Computed values

- Y2ZnSn (space group P21/m): r2SCAN cell parameter a 5.999 angstrom, b-axis lattice constant 4.227 angstrom, c-axis lattice parameter 8.601 angstrom, theoretical density 5.818 g/cc, average nearest-neighbor distance 2.917 angstrom, cell angle beta (conventional cell) 108.7 degrees
- FePt3Ga (space group C2/c): r2SCAN cell parameter a 4.490 angstrom, b-axis lattice constant 14.84 angstrom, c-axis lattice parameter 4.491 angstrom, theoretical density 16.17 g/cc, average nearest-neighbor distance 2.607 angstrom, cell angle beta (conventional cell) 102.8 degrees
- TaTi3C4 (space group Pm-3m), point defect Ge_C (next to 2 Ta and 4 Ti), 1 in 16: r2SCAN cell parameter a 4.423 angstrom, average bond length at the dopant site (6 nearest neighbors) 2.368 angstrom, change in average atomic volume 3.949 %
- InAlN2 (space group Cm), Zn substituting for Al (site 2 of 3), 1 in 8: r2SCAN cell parameter a 10.79 angstrom, b-axis lattice constant 6.671 angstrom, c-axis lattice parameter 7.865 angstrom, average bond length at the dopant site (4 nearest neighbors) 2.062 angstrom, change in average atomic volume 0.845 %
- La2Ni2Ga (space group C2/c), point defect Cd_Ga, 1 in 6: r2SCAN cell parameter a 9.610 angstrom, b-axis lattice constant 5.573 angstrom, c-axis lattice parameter 8.022 angstrom, average bond length at the dopant site (4 nearest neighbors) 2.787 angstrom, change in average atomic volume 1.370 %
- SiSTe (space group P-1): rev-vdW-DF2 cell parameter a 6.668 angstrom, b-axis lattice constant 7.386 angstrom, c-axis lattice parameter 7.651 angstrom
- PdSn4 (space group C2/m), point defect Pt_Pd, 1 in 6: PBEsol cell parameter a 9.164 angstrom, b-axis lattice constant 9.136 angstrom, c-axis lattice parameter 5.619 angstrom, average bond length at the dopant site (8 nearest neighbors) 2.798 angstrom, change in average atomic volume 0.065 %
- Cd4Zn4S5Te3 (space group P3m1), point defect Br_S (site 5 of 5), 1 in 15: r2SCAN cell parameter a 4.213 angstrom, c-axis lattice parameter 27.38 angstrom, average bond length at the dopant site (4 nearest neighbors) 2.895 angstrom, change in average atomic volume 2.019 %